Computed values

CdSnO₂ (space group P4mm); LDA; calculated smallest direct gap 1.048 eV
Bi₂O₂Se (space group I4/mmm), +3.6% equibiaxial strain in (110), other strain components zero; PBEsol; mean distance to the nearest neighbour 2.540 Å; shortest distance from O to its first shell of neighbours 2.344 Å; longest distance from O to its first shell of neighbours 2.344 Å
InGaAl2S5O (space group P1), -3% biaxial strain in the (001) plane; PBEsol (remark: doubtful); mean electron effective mass 0.22 electron masses
LaFeTe3 (space group Pm-3m); LDA (remark: doubtful); formation energy -0.46 eV per atom
TlSe-type InGaSe2 (space group I4/mcm), +1.5% biaxial strain in the (110) plane; WC; volume 24.9 Å³ per atom
Ge2SiN4 (space group P21/m), +2.4% biaxial strain in the (001) plane; GLLB-SC; hole mass (harmonic mean over directions) 1.366 m_e
Co2Pd (space group P-3m1); r2SCAN; calculated band gap 0.00 eV
SnAl₃IrMn₃ (space group P6̄m2), (0001) biaxial strain, ε = -2.4%; r2SCAN; largest spin moment on one atom 3.183 μB
Co₃Pt₃Nb₂ (space group P4̄m2), at the lattice parameters of Nb₂Ru₃Co₃; PBEsol; net magnetic moment 0.08 μB per atom
PbTiO3 (space group Amm2); PBE; density 7.705 g/cm³; mean distance to the nearest neighbour 1.982 Å; lattice constant a 3.912 Å; lattice constant b 5.697 Å; lattice constant c 5.862 Å; shortest distance from Pb to another atom 2.414 Å [observed: PbTiO3 (macedonite, tetragonal, P4mm): density = 7.82 g/cm³ (natural mineral)]
HfSi6C7 (space group R3m); PBEsol (remark: doubtful: it includes the strain energy of another functional's geometry); formation energy -0.16 eV per atom
Ga₂In₂SSe₃ (space group P3m1); PBEsol; calculated smallest direct gap 0.609 eV